Calculated properties

Within HSE06+D3, a freestanding sheet of rhombohedral Zr₃HfS₈ (R3̄m) (1-layer slab) is found to have a computed lowest direct band-gap energy E_dir of 1.990 eV.
The (11-20) surface of ZrV3C4 (R-3m) (6.0 Å film) was studied in HSE12s, where its electronic DOS in a window of about ±0.2 eV centered on the Fermi energy equals 0.348 states/eV per atom.
Within rMGGAC, the (100) surface of K2SbBr5 (C2) (11.8 Å film) is found to have a computed lowest direct band-gap energy E_dir of 2.862 eV.
Within PBEsol, the (110) tetragonal Ru₅Zr₄Y surface (P4/mmm) (t_film = 9.2 Å) is found to have an electron work function of 4.14 eV.